Within PBEsol, Cs2SrOsO6 [Fm-3m] (remark: doubtful) is found to have a hole mass (harmonic mean over directions) of 3.682 m_e.